| crystal | system | functional | remark | result |
|---|---|---|---|---|
| reaction Ni(cyclo[CCHCHCHCH])(CH2CHCH2)* → Ni(CH2CHCH2)* + cyclo[CCHCHCHCH]* on Ni/Si-terminated NiSi(010) (axes b < a < c) | - | harmonic transition-state theory on RPBE//rev-vdW-DF2 | - | log10 of the site-normalized backward rate constant in s⁻¹ at unit coverages, 300 °C 0.6 |
| reaction Ni(tmeda)Cl2* + Al(CH3)2* → Ni(tmeda)Cl* + Al(CH3)2Cl* on Ni(111) | tmeda: tetramethylethylenediamine | harmonic transition-state theory on optB88-vdW//rev-vdW-DF2 | the same calculation in rev-vdW-DF2 missed its lab check on barriers; a bond is so stretched that an adsorbate may be little more than its pieces; a pose with a barely broken bond is lower; the path may rise further; only an estimate, as no saddle converged | log10 of the site-normalized backward rate constant in s⁻¹ at unit coverages, 300 °C 5.3 |
| reaction SiI* + H* → HI* + Si* on Si-terminated TaSi2(10-12) precovered with 7.9 Si per nm² | 1.53 nm² cell | harmonic transition-state theory on optB88-vdW//rev-vdW-DF2 | the same calculation in rev-vdW-DF2 missed its lab check on clean surfaces' barriers | log10 of the site-normalized backward rate constant in s⁻¹ at unit coverages, 300 °C 12.8 |
| the reaction Al(CH3)3F* + WOF3* → Al(CH3)2F* + WO(CH3)F3* on W(110) | - | harmonic transition-state theory on optB88-vdW//rev-vdW-DF2 | the same calculation in rev-vdW-DF2 missed its lab check on barriers; a bond is so stretched that an adsorbate may be little more than its pieces; a lower path, on which other bonds change too, may exist; further bonds break past the saddle | log10 of the site-normalized backward rate constant in s⁻¹ at unit coverages, 300 °C 0.6 |
| reaction H2O* + F* → HF* + OH* on Ru(0001) precovered with 11.8 F per nm² | 1.02 nm² cell | harmonic transition-state theory on rev-vdW-DF2 | this method missed its lab check on clean surfaces' barriers; an adsorbed state may be short-lived | log10 of the site-normalized backward rate constant in s⁻¹ at unit coverages, 300 °C 8.0 |
| reaction MoCp2Cl2* + BH2* → MoCp2Cl* + BH2Cl* on Mo(110) | - | harmonic transition-state theory on r2SCAN+rVV10//rev-vdW-DF2 | the same calculation in rev-vdW-DF2 missed its lab check on barriers; an adsorbate's ring lies on the surface, and has nearly left its metal; further bonds break past the saddle | log10 of the site-normalized backward rate constant in s⁻¹ at unit coverages, 300 °C -17.5 |
| the reaction HCOOH* + F* → HCOO* + HF* on Ir(211) precovered with 12.8 F per nm² | 1.09 nm² cell | harmonic transition-state theory on r2SCAN+rVV10//rev-vdW-DF2 | the same calculation in rev-vdW-DF2 missed its lab check on clean surfaces' barriers; the layer rearranges into a higher form than its reference, and a lower one may exist; an adsorbed state may be short-lived | log10 of the site-normalized backward rate constant in s⁻¹ at unit coverages, 300 °C 4.8 |
| reaction Si3H8* → SiH3SiH2* + SiH3* on Si-terminated NbSi2(10-12) whose surface already holds 7.8 CH3O per nm² | 1.53 nm² cell | harmonic transition-state theory on rev-vdW-DF2 | this method missed its lab check on clean surfaces' barriers; the surface itself rearranges; an adsorbed state may be short-lived; the layer rearranges into a higher form than its reference, and a lower one may exist; only an estimate, as no saddle converged | log10 of the site-normalized backward rate constant in s⁻¹ at unit coverages, 300 °C 2.5 |
| the reaction SiH3CH3* → CH3* + SiH3* on Si-terminated tetragonal MoSi2(112) precovered with 1.8 C6H6 per nm² | 1.65 nm² cell | harmonic transition-state theory on rev-vdW-DF2 | this method missed its lab check on clean surfaces' barriers; an adsorbed state may be short-lived | log10 of the site-normalized backward rate constant in s⁻¹ at unit coverages, 300 °C -6.5 |
| fragmentation of surface-bound Mo(HBr)(NH)Br3 into surface-bound Mo(NH)Br3 and HBr on the (001) face of beta-Mo2N terminated by molybdenum and nitrogen | - | harmonic transition-state theory on r2SCAN+rVV10//rev-vdW-DF2 | the same calculation in rev-vdW-DF2 missed its lab check on barriers; the program warned about an electronic state | log10 of the site-normalized backward rate constant in s⁻¹ at unit coverages, 300 °C 5.3 |
| reaction Hf(MeCp)2* + H* → Hf(MeCp)* + MeCpH* on Si-terminated HfSi(210) (axes b < c < a) | MeCpH: 1-methylcyclopentadiene | harmonic transition-state theory on rev-vdW-DF2 | this method missed its lab check on barriers; only an estimate, as no saddle converged | log10 of the site-normalized backward rate constant in s⁻¹ at unit coverages, 300 °C 11.9 |
| the reaction Al(CH3)2ClF* → Al(CH3)2F* + Cl* on Al/Ru-terminated RuAl(110) | - | harmonic transition-state theory on RPBE//rev-vdW-DF2 | - | log10 of the site-normalized backward rate constant in s⁻¹ at unit coverages, 300 °C 7.7 |
| elementary step CH3N* → CH3* + N* at the Si/Ti-terminated (0001) surface of Ti5Si3 | - | harmonic transition-state theory on rev-vdW-DF2 | this method missed its lab check on barriers; the program warned about an electronic state; an adsorbed atom has sunk below the surface | log10 of the site-normalized backward rate constant in s⁻¹ at unit coverages, 300 °C -23.4 |
| HF(ads) → F(ads) + H(ads) on Rh(111) with 11.9 F atoms per nm² preadsorbed | 1.01 nm² cell | harmonic transition-state theory on r2SCAN+rVV10//rev-vdW-DF2 | the same calculation in rev-vdW-DF2 missed its lab check on clean surfaces' barriers; the barrier may be too high, as the path starts above the reactants' lowest state; a lower path, on which other bonds change too, may exist; only an estimate, as no saddle converged; the slab's lower magnetic state isn't used | log10 of the site-normalized backward rate constant in s⁻¹ at unit coverages, 300 °C 11.1; common logarithm of the reaction probability per surface collision from the gas phase at 300 °C, layer blocking not included -16.3 |
| the reaction Co(CH3CH(CH3)NCHCHNC(CH3)CH3)(iPr-dad)* → Co(iPr-dad)* + CH3CH(CH3)NCHCHNC(CH3)CH3* on Al/Co-terminated CoAl(110) | iPr-dad: 1,4-diisopropyl-1,4-diazabutadiene | harmonic transition-state theory on optB88-vdW//rev-vdW-DF2 | the same calculation in rev-vdW-DF2 missed its lab check on barriers; the barrier may be far too high, as the path may not begin at the reactant's lowest pose | log10 of the site-normalized backward rate constant in s⁻¹ at unit coverages, 300 °C 3.0 |
| reaction Al(CH3CH(CH2)CH3)* + H* → Al* + CH3CH(CH3)CH3* on Al/Cu-terminated η2-CuAl(001) (axes b < c < a) | - | harmonic transition-state theory on RPBE//rev-vdW-DF2 | - | log10 of the site-normalized backward rate constant in s⁻¹ at unit coverages, 300 °C -0.5 |
| bromine loss from adsorbed SiBrI (SiBrI* → SiI* + Br*) on the Si/Ti-terminated C54-TiSi2(131) slab with bulk axes a < b < c | - | harmonic transition-state theory on RPBE//rev-vdW-DF2 | further bonds break past the saddle | log10 of the site-normalized backward rate constant in s⁻¹ at unit coverages, 300 °C 6.6 |
| reaction AlH(CH3)2I* + Cu* → AlH(CH3)I* + Cu(CH3)* on Al/Cu-terminated θ-CuAl2(101) | - | harmonic transition-state theory on optB88-vdW//rev-vdW-DF2 | the same calculation in rev-vdW-DF2 missed its lab check on barriers; the barrier may be far too high, as the path may not begin at the reactant's lowest pose; only an estimate, as no saddle converged; further bonds break past the saddle | log10 of the site-normalized backward rate constant in s⁻¹ at unit coverages, 300 °C 6.0 |
| formation of SiH2Cl* and Cl* from SiH2Cl2* on the Co/Si-terminated CoSi(100) slab at an initial coverage of 13.7 Si* per nm² | 1.17 nm² cell | harmonic transition-state theory on RPBE//rev-vdW-DF2 | - | log10 of the site-normalized backward rate constant in s⁻¹ at unit coverages, 300 °C -5.4; log10 of the reactive uptake coefficient per gas-surface collision at T = 300 °C -12.4 |
| SiHCl3* → SiCl3* + H* on Ni-precovered, Si-terminated NiSi2(111) (15.6 Ni/nm²) | 1.15 nm² cell | harmonic transition-state theory on RPBE//rev-vdW-DF2 | only an estimate, as no saddle converged; may be too fast, as any rise to the separated fragments isn't counted; a reactant or product has no intact minimum | log10 of the site-normalized backward rate constant in s⁻¹ at unit coverages, 300 °C 11.9 |
| the reaction SiH2I2* → SiH2I* + I* on Ni-terminated δ-Ni2Si(100) (axes b < a < c) precovered with 22.9 Ni per nm² | 1.05 nm² cell | harmonic transition-state theory on r2SCAN+rVV10//rev-vdW-DF2 | the same calculation in rev-vdW-DF2 missed its lab check on clean surfaces' barriers; may include the slab's own magnetism; an adsorbed state may be short-lived; the saddle is mainly another motion than the bond's breaking; further bonds break past the saddle | log10 of the site-normalized backward rate constant in s⁻¹ at unit coverages, 300 °C -11.8 |
| reaction Pt(MeCp)(CH3)3* + O* → Pt(cyclo[C(CH2)CHCHCHCH])(CH3)3* + OH* on Pt(111) | - | harmonic transition-state theory on rev-vdW-DF2 | this method missed its lab check on barriers; an adsorbate's ring lies on the surface, and has nearly left its metal | log10 of the site-normalized backward rate constant in s⁻¹ at unit coverages, 300 °C -2.4 |
| cyclo[CH2CH2CH2CH2CH2]* ⟶ cyclo[CH2CH2CH2CH2CH]* + H* on Mo5Si3(110) with Si termination | - | harmonic transition-state theory on RPBE//rev-vdW-DF2 | - | log10 of the site-normalized backward rate constant in s⁻¹ at unit coverages, 300 °C -0.4; log10 of the reactive uptake coefficient per gas-surface collision at T = 300 °C -18.5 |
| reaction SiCl4* → SiCl3* + Cl* on Si-terminated PtSi(011) (axes b < a < c) precovered with 5.1 Cl per nm² | 1.58 nm² cell | harmonic transition-state theory on optB88-vdW//rev-vdW-DF2 | the same calculation in rev-vdW-DF2 missed its lab check on clean surfaces' barriers; the surface itself rearranges; the layer rearranges into a higher form than its reference, and a lower one may exist; the barrier may be too high, as the path starts above the reactants' lowest state | log10 of the site-normalized backward rate constant in s⁻¹ at unit coverages, 300 °C 5.6 |